compound	space group	system	theory	remark	result	experiment
trigonal Zn2Sr2O2TeS	P3m1	holes in the valence band	r2SCAN+SOC	The undoped crystal's own electrons and holes change the coefficient by 10 μV/K or more up to 10¹⁸ per cm³ at 900 K, and the second set's often at heavier doping and lower temperature too. Those values hang on the gap, and on giving electrons and holes the same relaxation time. r2SCAN usually makes a gap too narrow. HSE06 gives these bands a gap of 1.30 eV	S at carrier concentration 1e+18 cm⁻³ and T = 600 K 485 μV/K; S at carrier concentration 1e+19 cm⁻³ and T = 600 K 287 μV/K; S at carrier concentration 1e+20 cm⁻³ and T = 600 K 100 μV/K	-
cubic Al2HgS4	Fd-3m	calculated at 600 K	r2SCAN	-	force from third-order IFCs as % of that from second-order IFCs at classical thermal displacements 23; 4ph percentage of the scattering rate of heat-carrying modes 14; wave-like tunneling share of κ_L in percent 25	-
1T-rhodium ditelluride	P-3m1	-	r2SCAN+rVV10	-	thermal expansion coefficient along the a axis at room temperature 7.4 ppm/°C; thermal expansion coefficient along the b axis at room temperature 7.4 ppm/°C; coefficient of thermal expansion (CTE) in the c direction at room temperature 24.0 ppm/°C	-
monoclinic Ca6Te5Se	C2/m	holes in the valence band	r2SCAN+SOC	-	S at carrier concentration 1e+18 cm⁻³ and T = 300 K 455 μV/K; S at carrier concentration 1e+19 cm⁻³ and T = 300 K 261 μV/K; S at carrier concentration 1e+20 cm⁻³ and T = 300 K 98 μV/K; S at carrier concentration 1e+21 cm⁻³ and T = 300 K 26 μV/K	-
rhombohedral BiLa3S6	R-3	calculated at 600 K	r2SCAN+rVV10	-	force from third-order IFCs as % of that from second-order IFCs at classical thermal displacements 27; 4ph percentage of the scattering rate of heat-carrying modes 10; wave-like tunneling share of κ_L in percent 21	-
indium monoantimonide-IV	Cmcm	-	PBEsol+SOC	-	λ 0.61; percentage of the electron-phonon coupling constant λ from the three lowest branches 18 %; superconducting transition temperature 1.3 K; superconducting critical temperature T_c (anisotropic calculation) 1.3 K; McMillan superconducting critical temperature 1.5 K; Allen-Dynes superconducting critical temperature 1.5 K	InSb (like A5): superconducting temperature = 4.8 K (quenched from 170 kbar into liquid nitrogen)
orthorhombic InBiBa2Se5	Cmc2_1	-	r2SCAN+SOC	-	n_i at 900 K 3.3e+16 cm^-3	-
monoclinic V3OF5	C2/m	calculated at 300 K	r2SCAN+U	-	median mean free path of heat carriers 24 nm; median speed of heat-carrying phonons 3.1 km s⁻¹; κ-weighted median phonon relaxation time 6.7 ps	-
orthorhombic Sc2CaS4	Pnma	-	r2SCAN	-	Ca phonon band center 155 cm^-1; Sc phonon band center 211 cm^-1; S phonon band center 234 cm^-1	-
monoclinic SnY2Se4	C2/m	-	r2SCAN+SOC	The undoped crystal's own electrons and holes change the coefficient by 10 μV/K or more up to 10¹⁸ per cm³ at 900 K, and the second set's often at heavier doping and lower temperature too. Those values hang on the gap, and on giving electrons and holes the same relaxation time. r2SCAN usually makes a gap too narrow. HSE06 gives these bands a gap of 1.20 eV	σ/τ (undoped, 600 K) 0.00099 ×10¹⁸ per Ω m s; σ/τ (undoped, 900 K) 0.035 ×10¹⁸ per Ω m s	-
InSbSe	Cm	-	HSE06+SOC	-	σ/τ (undoped, 900 K) 0.00065 ×10¹⁸ per Ω m s	-
cubic Ga4As3N	P-43m	conduction electrons	r2SCAN+SOC	The undoped crystal's own electrons and holes change the coefficient by 10 μV/K or more up to 10²⁰ per cm³ at 300 K, up to 10²⁰ at 600 K and up to 10²⁰ at 900 K, and the second set's often at heavier doping and lower temperature too. Those values, of which some even have their sign reversed, hang on the overlap, and on giving electrons and holes the same relaxation time. r2SCAN can close a real gap. HSE06 gives these bands no gap	S at carrier concentration 1e+18 cm⁻³ and T = 300 K 11 μV/K; S at carrier concentration 1e+19 cm⁻³ and T = 300 K 10 μV/K; S at carrier concentration 1e+20 cm⁻³ and T = 300 K -4 μV/K	-
MoAl5	P6322	electrons	r2SCAN+SOC	The undoped crystal's own electrons and holes change the coefficient by 10 μV/K or more up to 10²¹ per cm³ at 300 K, up to 10²¹ at 600 K and up to 10²¹ at 900 K, and the second set's often at heavier doping and lower temperature too. Those values hang on the overlap, and on giving electrons and holes the same relaxation time. HSE06 gives these bands no gap	S at carrier concentration 1e+18 cm⁻³ and T = 600 K -1 μV/K; S at carrier concentration 1e+19 cm⁻³ and T = 600 K -1 μV/K; S at carrier concentration 1e+20 cm⁻³ and T = 600 K -1 μV/K; S at carrier concentration 1e+21 cm⁻³ and T = 600 K 0 μV/K	-
orthorhombic Li2NaAsO4	Pmn2_1	holes in the valence band	r2SCAN+SOC	The holes are so heavy that they may hop rather than move in bands, which the calculation assumes	S at carrier concentration 1e+18 cm⁻³ and T = 300 K 732 μV/K; S at carrier concentration 1e+19 cm⁻³ and T = 300 K 534 μV/K; S at carrier concentration 1e+20 cm⁻³ and T = 300 K 341 μV/K; S at carrier concentration 1e+21 cm⁻³ and T = 300 K 174 μV/K	-
rhombohedral Ti2NiMgO6	R3	-	r2SCAN+U	-	energy above the convex hull 0.0 meV atom⁻¹; crystal density 4.48 g/cm3	-
tetragonal HgCu2O4	I4_1/a	-	r2SCAN	-	rms atomic displacement of copper per Cartesian direction at 298 K 0.071 Å; rms atomic displacement of mercury per Cartesian direction at 298 K 0.084 Å; rms atomic displacement of oxygen per Cartesian direction at 298 K 0.089 Å	-